indium orthoniobate (space group C2/c) / PBEsol / median energy of optical transitions 6.884 eV
InAl2As3 (indium aluminum arsenide) (space group Cc) / HSE06 / median energy of optical transitions 5.012 eV
calcium fluorotitanate (space group R-3) / HLE17 / median energy of optical transitions 8.561 eV
CdAs2 (space group I4122), +2% biaxial strain in the (110) plane, other dimensions held / r2SCAN / median energy of optical transitions 3.199 eV / E_strain 6.505 meV atom⁻¹ / avg. in-plane stress (+ = tension) 2.140 GPa
InGaSe2 (space group P42/m) / r2SCAN / median energy of optical transitions 4.568 eV
Br1 Hg1 I1 (space group Cmc2_1) / SG4 / median energy of optical transitions 5.335 eV
trirutile zinc tantalate, (100) biaxial strain, ε∥ = +1.5%, ε⊥ = 0 / PBEsol / median energy of optical transitions 6.084 eV / E_strain 6.795 meV atom⁻¹ / avg. in-plane stress (+ = tension) 6.578 GPa
Rb2GeBr3Cl2I (space group P1), Cm order with 40% unlike pairs / HSE06 / median energy of optical transitions 8.241 eV
BaSrSb2O6 (space group Cm) / LAK / median energy of optical transitions 6.840 eV
Cl2 I1 Li1 (space group P6_3/mmc), P = 1 GPa / TASK / median energy of optical transitions 8.680 eV
SeO2 (space group P42/mbc) / r2SCAN+D3(BJ) / median energy of optical transitions 7.226 eV
SrPbHf2O6 (strontium lead hafnium oxide) (space group Imm2) / PBE0 / median energy of optical transitions 9.251 eV
S1 Sc2 Se2 (space group I4_1md), P = 2 GPa / r2SCAN / median energy of optical transitions 5.132 eV
As1 Bi1 Ca2 O1 Sr2 (space group I4mm), (110) biaxial strain, ε∥ = +3%, ε⊥ = 0 / PBEsol / median energy of optical transitions 3.280 eV / E_strain 15.64 meV atom⁻¹ / avg. in-plane stress (+ = tension) 3.069 GPa
HfTi3O8 (space group P422) / PBEsol / median energy of optical transitions 5.934 eV
Li4ZrS4 (lithium zirconium sulfide) (space group I-42m) / r2SCAN / median energy of optical transitions 6.321 eV